DFT results

normal spinel MgAl2O4, Cl_i defect by r2SCAN (remark: the spin is unsure; a lower state may be missing) -> number of unpaired spins in charge state +2 1, number of unpaired spins in charge state +1 0.0, μ_Cl in the PAW sphere at defect charge state q = +2 0.24 μ_B
wurtzite AlN, Y_Al defect by r2SCAN -> number of unpaired spins in charge state +1 1, number of unpaired spins in charge state 0 0.0
t-ZrO2, Na_i defect by r2SCAN (remark: a lower state may be missing) -> number of unpaired spins in charge state +1 0.0, number of unpaired spins in charge state 0 1
2H-MoS2 [No. 194], Pd_Mo defect by r²SCAN+rVV10 (remark: the spin is unsure; a lower state may be missing) -> number of unpaired spins in charge state -1 1, μ_Pd in the PAW sphere at defect charge state q = -1 0.06 μ_B
B4 ZnO, As_O defect by r2SCAN (remark: the spin is unsure) -> number of unpaired spins in charge state +3 0.0, number of unpaired spins in charge state +1 2, number of unpaired spins in charge state 0 1, number of unpaired spins in charge state -1 0.0, μ_As in the PAW sphere at defect charge state q = +1 0.58 μ_B, μ_As in the PAW sphere at defect charge state q = 0 0.29 μ_B
monoclinic HfO2 [P21/c], Cr on Hf's site by r2SCAN -> number of unpaired spins in charge state +2 0.0, number of unpaired spins in charge state +1 1, number of unpaired spins in charge state 0 2, number of unpaired spins in charge state -1 3, number of unpaired spins in charge state -2 4, μ_Cr in the PAW sphere at defect charge state q = +1 1.15 μ_B
zincblende GeSi, F_Ge defect by r2SCAN -> number of unpaired spins in charge state +1 0.0, number of unpaired spins in charge state 0 1, number of unpaired spins in charge state -1 0.0, μ_F in the PAW sphere at defect charge state q = 0 0.03 μ_B
1T-HfS2, W_i defect by r²SCAN+rVV10 (remark: a lower state may be missing; the spin is unsure) -> number of unpaired spins in charge state +4 2, number of unpaired spins in charge state +3 3, number of unpaired spins in charge state +2 2, number of unpaired spins in charge state +1 1
alpha-Al2O3 [No. 167], Re_Al defect by r2SCAN (remark: the spin is unsure) -> number of unpaired spins in charge state -2 0.0, μ_Re in the PAW sphere at defect charge state q = +3 0.80 μ_B, μ_Re in the PAW sphere at defect charge state q = +2 1.63 μ_B, μ_Re in the PAW sphere at defect charge state q = +1 2.51 μ_B, μ_Re in the PAW sphere at defect charge state q = 0 1.71 μ_B, μ_Re in the PAW sphere at defect charge state q = -1 0.87 μ_B
zincblende ZnTe, Ge_Zn defect by r²SCAN+rVV10 -> number of unpaired spins in charge state +2 0.0, number of unpaired spins in charge state +1 1, number of unpaired spins in charge state 0 0.0, number of unpaired spins in charge state -2 0.0, μ_Ge in the PAW sphere at defect charge state q = +1 0.14 μ_B
alpha-GaN, C_i defect by r2SCAN (remark: the spin is unsure; a lower state may be missing) -> number of unpaired spins in charge state +4 0.0, number of unpaired spins in charge state +2 0.0, number of unpaired spins in charge state +1 1, number of unpaired spins in charge state -1 1, μ_C in the PAW sphere at defect charge state q = +1 0.11 μ_B, μ_C in the PAW sphere at defect charge state q = -1 0.33 μ_B
anatase (TiO2), Ag_i defect by r2SCAN (remark: the spin is unsure; a lower state may be missing) -> number of unpaired spins in charge state +3 0.0, number of unpaired spins in charge state +2 1, number of unpaired spins in charge state +1 0.0, μ_Ag in the PAW sphere at defect charge state q = +2 0.39 μ_B
GeSi3 [No. 115], Co_i defect, ordered alloy by r2SCAN (remark: a lower state may be missing) -> number of unpaired spins in charge state +1 2, number of unpaired spins in charge state 0 1, μ_Co in the PAW sphere at defect charge state q = +1 1.69 μ_B, μ_Co in the PAW sphere at defect charge state q = 0 1.12 μ_B
B20 RuSi, H_Si defect by r2SCAN -> number of unpaired spins in charge state -2 1, number of unpaired spins in charge state -3 0.0, μ_H in the PAW sphere at defect charge state q = -2 0.00 μ_B
bromellite (BeO), Ni_i defect by r2SCAN (remark: a lower state may be missing) -> number of unpaired spins in charge state +3 1, number of unpaired spins in charge state +2 2, number of unpaired spins in charge state +1 1, number of unpaired spins in charge state 0 0.0, number of unpaired spins in charge state -1 1, number of unpaired spins in charge state -2 0.0
C [Fd-3m], Rh on C's site by r2SCAN (remark: the spin is unsure) -> number of unpaired spins in charge state +1 0.0, number of unpaired spins in charge state 0 1, number of unpaired spins in charge state -1 0.0, μ_Rh in the PAW sphere at defect charge state q = 0 0.38 μ_B
InAl7N8 [Cm], Si on N's site, an ordered alloy, on the 2a site with 4 Al neighbours at a mean 1.94 Å by r2SCAN (remark: the spin is unsure) -> number of unpaired spins in charge state +5 0.0, number of unpaired spins in charge state +1 2, number of unpaired spins in charge state 0 1, number of unpaired spins in charge state -1 0.0, μ_Si in the PAW sphere at defect charge state q = +1 0.45 μ_B, μ_Si in the PAW sphere at defect charge state q = 0 0.22 μ_B
CuAu-ordered GaAlAs2 [P-4m2], P on Al's site, an ordered alloy by r2SCAN -> number of unpaired spins in charge state +2 0.0, number of unpaired spins in charge state +1 1, number of unpaired spins in charge state 0 0.0, number of unpaired spins in charge state -1 1, μ_P in the PAW sphere at defect charge state q = +1 0.11 μ_B, μ_P in the PAW sphere at defect charge state q = -1 0.18 μ_B
α-Si3N4, Au_i defect by r2SCAN (remark: the spin is unsure; a lower state may be missing) -> number of unpaired spins in charge state +1 0.0, number of unpaired spins in charge state 0 1, number of unpaired spins in charge state -1 0.0, number of unpaired spins in charge state -3 0.0, number of unpaired spins in charge state -5 0.0, μ_Au in the PAW sphere at defect charge state q = 0 0.36 μ_B
B-Ta2O5 [C2/c], Mo on Ta's site by r2SCAN (remark: the spin is unsure) -> number of unpaired spins in charge state +1 0.0, number of unpaired spins in charge state 0 1, number of unpaired spins in charge state -1 2, number of unpaired spins in charge state -2 3, number of unpaired spins in charge state -3 2, μ_Mo in the PAW sphere at defect charge state q = 0 0.80 μ_B
4H-SiC, Ru_Si defect, at the 2b Wyckoff position with 4 C nearest neighbours, average distance 1.89 Å by r2SCAN (remark: the spin is unsure) -> number of unpaired spins in charge state +2 2, number of unpaired spins in charge state +1 1, number of unpaired spins in charge state 0 0.0, number of unpaired spins in charge state -1 1, μ_Ru in the PAW sphere at defect charge state q = +2 1.17 μ_B, μ_Ru in the PAW sphere at defect charge state q = +1 0.68 μ_B
rhombohedral InSe, P_Se defect, at the 3a Wyckoff position with 3 In nearest neighbours, average distance 2.65 Å by r²SCAN+rVV10 -> number of unpaired spins in charge state 0 1, number of unpaired spins in charge state -1 0.0, μ_P in the PAW sphere at defect charge state q = 0 0.09 μ_B
2H-WSe2 [No. 194], Ru_W defect by r²SCAN+rVV10 (remark: the spin is unsure; a lower state may be missing) -> number of unpaired spins in charge state -1 1, μ_Ru in the PAW sphere at defect charge state q = -1 0.29 μ_B
monoclinic Ga2O3, Zn_Ga defect, 4i lattice site, nearest-neighbour shell of 4 O atoms, mean separation 1.85 Å by r2SCAN -> number of unpaired spins in charge state 0 1, number of unpaired spins in charge state -1 0.0